Computed values

Within PBE0-D3(BJ)/SMD//B3LYP-D4 with no outer waters, the aqueous conversion of [Si(C7H4O3)(OH)3]⁻ (trigonal bipyramidal, singlet, ligand bound by 1 carboxyl O and 1 phenolic O) to [Si(C7H5O3)(OH)4]⁻ (trigonal bipyramidal, singlet, ligand bound by 1 phenolic O, protonated at carboxyl O) (balanced by liquid water; ligand, in any protonation state: salicylate) (remark: not checked against measurements) is found to have a standard Gibbs energy change at 25 °C of 29.3 kJ/mol.
Within PBE0-D3(BJ)/SMD//B3LYP-D4 with no outer waters, the aqueous conversion of [Zn(C6H5O)(H2O)5]⁺ (octahedral, singlet, ligand bound by 1 phenolic O) to [Zn(C6H5O)(H2O)4]⁺ (trigonal bipyramidal, singlet, ligand bound by 1 phenolic O) (balanced by liquid water; ligand, in any protonation state: phenolate) (remark: not checked against measurements) is found to have a standard Gibbs energy change at 25 °C of -0.2 kJ/mol.
Within PBE0-D3(BJ)/SMD//B3LYP-D4 with no outer waters, the aqueous conversion of [CoCl3(H2O)3]⁻ (distorted octahedral, quartet) to [CoCl3(H2O)2]⁻ (trigonal bipyramidal, quartet) (balanced with H2O(l)) (remark: not checked against measurements) is found to have a standard Gibbs energy change at 25 °C of -6.0 kJ/mol.
the aqueous conversion of [In(NH3)(OH)(H2O)4]²⁺ (octahedral, singlet) to [In(NH3)(OH)(H2O)3]²⁺ (trigonal bipyramidal, singlet) (balanced with H2O(l)) was studied in PBE0-D3(BJ)/SMD//B3LYP-D4 with no outer waters (remark: not checked against measurements), where its standard Gibbs energy change at 25 °C equals 18.4 kJ/mol.
Within LC-ωPBE-D3(BJ)/SMD//B3LYP-D4 with no outer waters, the aqueous conversion of [Ce(OH)2(H2O)5]⁺ (distorted capped trigonal prismatic, doublet) to [Ce(OH)2(H2O)4]⁺ (octahedral, doublet) (balanced with H2O(l)) (remark: not checked against measurements) is found to have a standard Gibbs energy change at 25 °C of -8.4 kJ/mol.
the aqueous conversion of [CdF3(H2O)2]⁻ (distorted trigonal bipyramidal, singlet) to [CdF3(H2O)4]⁻ (pentagonal bipyramidal, singlet) (balanced with H2O(l)) was studied in ωB97M-V/SMD//B3LYP-D4 with no outer waters (remark: not checked against measurements), where its standard Gibbs energy change at 25 °C equals 13.5 kJ/mol.
Within LC-ωPBE-D3(BJ)/SMD//B3LYP-D4 with no outer waters, the aqueous conversion of [MnCl3(H2O)2]⁻ (trigonal bipyramidal, sextet) to [MnCl3(H2O)]⁻ (tetrahedral, sextet) (balanced by liquid water) (remark: not checked against measurements) is found to have a standard Gibbs energy change at 25 °C of -8.8 kJ/mol.
Within ωB97M-V/SMD//B3LYP-D4 with no outer waters, the aqueous conversion of [La(HO2)2(H2O)5]⁺ (distorted tricapped trigonal prismatic, singlet, ligand bound by 2 O and 2 OH, protonated at coordinated O ×2) to [La(HO2)2(H2O)4]⁺ (dodecahedral, singlet, ligand bound by 2 O and 2 OH, protonated at coordinated O ×2) (balanced by liquid water; ligand, in any protonation state: peroxide) (remark: not checked against measurements) is found to have a standard Gibbs energy change at 25 °C of -5.4 kJ/mol.
Within ωB97M-V/SMD//B3LYP-D4 with no outer waters, the aqueous conversion of [Cu(C6H15NO3)(H2O)]⁺ (roughly tetrahedral, singlet, ligand bound by 2 alcohol OH and 1 amine N, protonated at alcohol O and coordinated alcohol O ×2) to [Cu(C6H15NO3)(H2O)2]⁺ (tetrahedral, singlet, ligand bound by 1 alcohol OH and 1 amine N, protonated at alcohol O ×2 and coordinated alcohol O) (balanced by liquid water; ligand, in any protonation state: triethanolamine) (remark: not checked against measurements) is found to have a standard Gibbs energy change at 25 °C of 23.4 kJ/mol.
Within PBE0-D3(BJ)/SMD//B3LYP-D4 with no outer waters, the aqueous conversion of [Sb(NH2OH)(OH)3] (seesaw, singlet, ligand bound by 1 amine N, protonated at O on N) to [Sb(NH2O)(OH)2(H2O)] (seesaw, singlet, ligand bound by 1 O on N) (balanced by liquid water; ligand, in any protonation state: hydroxylamine) (remark: not checked against measurements) is found to have a standard Gibbs energy change at 25 °C of 7.4 kJ/mol.
the aqueous conversion of [Ba(C2H3O2)(H2O)7]⁺ (distorted dodecahedral, singlet, ligand bound by 1 carboxyl O) to [Ba(C2H3O2)(H2O)5]⁺ (pentagonal bipyramidal, singlet, ligand bound by 2 carboxyl O) (balanced by liquid water; ligand, in any protonation state: acetate) was studied in ωB97M-V/SMD//B3LYP-D4 with no outer waters (remark: not checked against measurements), where its standard Gibbs energy change at 25 °C equals -5.1 kJ/mol.
the aqueous conversion of [Al(C2H4NO2)2(H2O)2]⁺ (octahedral, singlet, ligand bound by 2 amine N and 2 carboxyl O) to [Al(C2H4NO2)(C2H5NO2)(OH)(H2O)2]⁺ (octahedral, singlet, ligand bound by 1 amine N and 2 carboxyl O, protonated at amine N) (balanced by liquid water; ligand, in any protonation state: glycinate) was studied in ωB97M-V/SMD//B3LYP-D4 with no outer waters (remark: not checked against measurements), where its standard Gibbs energy change at 25 °C equals 17.6 kJ/mol.